DFT results

With r²SCAN+rVV10, we obtain for ZrCoPt₂ intermetallic (space group I4/mmm) a net moment of 0.43 μB/atom.